Simulation summary

BaSrMgNbO₆ (F-43m, cubic) / r2SCAN / reflectance at a wavelength of 450 nm: 11 % / reflectance at a wavelength of 550 nm: 8 % / reflectance at a wavelength of 633 nm: 6 % / reflectance at a wavelength of 650 nm: 5 %
La3W2N6 (I4/mmm) / r2SCAN / reflectance at a wavelength of 450 nm: 29 % / reflectance at a wavelength of 550 nm: 21 % / reflectance at a wavelength of 633 nm: 16 % / reflectance at a wavelength of 650 nm: 15 %
Ca₃LaGa₂ (Pmc2₁, orthorhombic) / r2SCAN / reflectance at a wavelength of 450 nm: 49 % / reflectance at a wavelength of 550 nm: 55 % / reflectance at a wavelength of 633 nm: 59 % / reflectance at a wavelength of 650 nm: 58 %
AuCu3-type YbSn₃ / r2SCAN / reflectance at a wavelength of 450 nm: 77 % / reflectance at a wavelength of 550 nm: 81 % / reflectance at a wavelength of 633 nm: 78 % / reflectance at a wavelength of 650 nm: 79 %
Sc2Ir2O7 (Fd-3m) / r2SCAN / reflectance at a wavelength of 450 nm: 21 % / reflectance at a wavelength of 550 nm: 16 % / reflectance at a wavelength of 633 nm: 14 % / reflectance at a wavelength of 650 nm: 13 %
V3Zn3C (Fd-3m) / r2SCAN / reflectance at a wavelength of 450 nm: 52 % / reflectance at a wavelength of 550 nm: 47 % / reflectance at a wavelength of 633 nm: 51 % / reflectance at a wavelength of 650 nm: 52 %
Ba₂RhCu (Amm2, orthorhombic) / r2SCAN / reflectance at a wavelength of 450 nm: 49 % / reflectance at a wavelength of 550 nm: 47 % / reflectance at a wavelength of 633 nm: 46 % / reflectance at a wavelength of 650 nm: 46 %
Y₃CuIn₅ (P-62m, hexagonal) / r2SCAN / reflectance at a wavelength of 450 nm: 52 % / reflectance at a wavelength of 550 nm: 49 % / reflectance at a wavelength of 633 nm: 49 % / reflectance at a wavelength of 650 nm: 50 %
Ca₃Pd₂Au (Cmmm, orthorhombic) / r2SCAN / reflectance at a wavelength of 450 nm: 53 % / reflectance at a wavelength of 550 nm: 66 % / reflectance at a wavelength of 633 nm: 75 % / reflectance at a wavelength of 650 nm: 76 %
ZrRu₂IrB (P4/mmm, tetragonal) / r2SCAN / reflectance at a wavelength of 450 nm: 56 % / reflectance at a wavelength of 550 nm: 46 % / reflectance at a wavelength of 633 nm: 46 % / reflectance at a wavelength of 650 nm: 46 %
TaNb₂In (P4/mmm, tetragonal) / r2SCAN / reflectance at a wavelength of 450 nm: 53 % / reflectance at a wavelength of 550 nm: 57 % / reflectance at a wavelength of 633 nm: 55 % / reflectance at a wavelength of 650 nm: 56 %
CuZn₅Ga (C2/c, monoclinic) / r2SCAN / reflectance at a wavelength of 450 nm: 78 % / reflectance at a wavelength of 550 nm: 75 % / reflectance at a wavelength of 633 nm: 74 % / reflectance at a wavelength of 650 nm: 73 %
LaRh₂Ge₂ (P4/nmm, tetragonal) / r2SCAN / reflectance at a wavelength of 450 nm: 43 % / reflectance at a wavelength of 550 nm: 44 % / reflectance at a wavelength of 633 nm: 49 % / reflectance at a wavelength of 650 nm: 51 %
SrAl₈ (I4/mmm, tetragonal) / r2SCAN / reflectance at a wavelength of 450 nm: 81 % / reflectance at a wavelength of 550 nm: 81 % / reflectance at a wavelength of 633 nm: 79 % / reflectance at a wavelength of 650 nm: 79 %
CaCu₂P₂ (I4/mmm, tetragonal) / r2SCAN / reflectance at a wavelength of 450 nm: 42 % / reflectance at a wavelength of 550 nm: 46 % / reflectance at a wavelength of 633 nm: 44 % / reflectance at a wavelength of 650 nm: 44 %
Ba₂Pd₆GaB (R-3m, rhombohedral) / r2SCAN / reflectance at a wavelength of 450 nm: 49 % / reflectance at a wavelength of 550 nm: 52 % / reflectance at a wavelength of 633 nm: 51 % / reflectance at a wavelength of 650 nm: 49 %
NiRu4Ga5 (P4/mmm) / r2SCAN / reflectance at a wavelength of 450 nm: 43 % / reflectance at a wavelength of 550 nm: 39 % / reflectance at a wavelength of 633 nm: 35 % / reflectance at a wavelength of 650 nm: 38 %
Ti₄GaSn (C2/m, monoclinic) / r2SCAN / reflectance at a wavelength of 450 nm: 51 % / reflectance at a wavelength of 550 nm: 53 % / reflectance at a wavelength of 633 nm: 53 % / reflectance at a wavelength of 650 nm: 53 %
CaMgAgGe₂ (I-4m2, tetragonal) / r2SCAN / reflectance at a wavelength of 450 nm: 49 % / reflectance at a wavelength of 550 nm: 46 % / reflectance at a wavelength of 633 nm: 43 % / reflectance at a wavelength of 650 nm: 43 %
Ca₃Cu₃Zn (Cmcm, orthorhombic) / r2SCAN / reflectance at a wavelength of 450 nm: 60 % / reflectance at a wavelength of 550 nm: 75 % / reflectance at a wavelength of 633 nm: 77 % / reflectance at a wavelength of 650 nm: 77 %
Sc₂Ni₃Rh₃ (Pmmm, orthorhombic) / r2SCAN / reflectance at a wavelength of 450 nm: 58 % / reflectance at a wavelength of 550 nm: 56 % / reflectance at a wavelength of 633 nm: 53 % / reflectance at a wavelength of 650 nm: 53 %
ZrTa₃B₄ (Pmm2, orthorhombic) / r2SCAN / reflectance at a wavelength of 450 nm: 44 % / reflectance at a wavelength of 550 nm: 47 % / reflectance at a wavelength of 633 nm: 53 % / reflectance at a wavelength of 650 nm: 54 %
Ca3Cu2Ga4 (C2/m) / r2SCAN / reflectance at a wavelength of 450 nm: 58 % / reflectance at a wavelength of 550 nm: 57 % / reflectance at a wavelength of 633 nm: 60 % / reflectance at a wavelength of 650 nm: 61 %
Y3Ag2Sn (Cmmm) / r2SCAN / reflectance at a wavelength of 450 nm: 43 % / reflectance at a wavelength of 550 nm: 49 % / reflectance at a wavelength of 633 nm: 48 % / reflectance at a wavelength of 650 nm: 48 %
CaLaRu₂Si₄ (Pm, monoclinic) / r2SCAN / reflectance at a wavelength of 450 nm: 42 % / reflectance at a wavelength of 550 nm: 42 % / reflectance at a wavelength of 633 nm: 43 % / reflectance at a wavelength of 650 nm: 43 %
Ta5Al3C (P63/mcm) / r2SCAN / reflectance at a wavelength of 450 nm: 51 % / reflectance at a wavelength of 550 nm: 54 % / reflectance at a wavelength of 633 nm: 54 % / reflectance at a wavelength of 650 nm: 53 %
Sr₃RhIn₃Sn₂ (P-62m, hexagonal) / r2SCAN / reflectance at a wavelength of 450 nm: 48 % / reflectance at a wavelength of 550 nm: 49 % / reflectance at a wavelength of 633 nm: 56 % / reflectance at a wavelength of 650 nm: 56 %
ZrPdPt4 (C2/m) / r2SCAN / reflectance at a wavelength of 450 nm: 52 % / reflectance at a wavelength of 550 nm: 57 % / reflectance at a wavelength of 633 nm: 62 % / reflectance at a wavelength of 650 nm: 63 %
MgHf4Ir5 (P4/mmm) / r2SCAN / reflectance at a wavelength of 450 nm: 39 % / reflectance at a wavelength of 550 nm: 40 % / reflectance at a wavelength of 633 nm: 53 % / reflectance at a wavelength of 650 nm: 55 %
La₂MgNi₃Sb₄ (P-4m2, tetragonal) / r2SCAN / reflectance at a wavelength of 450 nm: 43 % / reflectance at a wavelength of 550 nm: 49 % / reflectance at a wavelength of 633 nm: 50 % / reflectance at a wavelength of 650 nm: 50 %
Sr2Ga2Al (C2/m) / r2SCAN / reflectance at a wavelength of 450 nm: 43 % / reflectance at a wavelength of 550 nm: 47 % / reflectance at a wavelength of 633 nm: 50 % / reflectance at a wavelength of 650 nm: 51 %
CaMgPtSn (Cmc2₁, orthorhombic) / r2SCAN / reflectance at a wavelength of 450 nm: 47 % / reflectance at a wavelength of 550 nm: 46 % / reflectance at a wavelength of 633 nm: 48 % / reflectance at a wavelength of 650 nm: 48 %